* TaMoN2 (space group P-3m1), (11-20) surface, film thickness 8.6 Å: DFT-r2SCAN workfunction 3.66 eV
* Yb4Os7Ge6 (space group Im-3m): r2SCAN+SOC D(E) averaged from about 0.4 eV below to about 0.4 eV above E_F 2.063 states/eV per atom
* Ba4AsP (space group P4/mmm): MACE-MPA-0 (machine-learned potential) elastic stiffness constant C44 4.81 GPa, Poisson's ratio from the Hill-averaged bulk and shear moduli 0.360, isotropic aggregate V_P 2.922 km s⁻¹, polycrystalline transverse sound velocity 1.368 km s⁻¹, Debye temperature from elastic wave velocities 134.8 K
* WPd7Pt (space group Imm2): DFT-PBEsol cell volume per atom 14.6 Å3/atom
* La3RhAl3Sn2 (space group P-62m), (10-10) surface, film thickness 19.3 Å: DFT-PBEsol surface formation energy 0.94 J m⁻²
* ceria (CeO2) (space group Fm-3m), W_Ce defect, sublattice concentration 1/16: AM05 (remark: doubtful: it includes the strain energy of another functional's geometry) substitutional energy 6.28 eV
* CaLa2CBi (space group P4/mmm), B_C defect, 16.7% B doping: HISS D(E) averaged from about 0.4 eV below to about 0.4 eV above E_F 0.360 states/eV per atom
* V2Ni13 (space group P-1): DFT-r2SCAN a 4.281 Å, b lattice parameter 6.028 Å, length of lattice vector c 6.536 Å, ρ 9.007 g/cm^3, average nearest-neighbour interatomic distance 2.441 Å, shortest interatomic distance 2.434 Å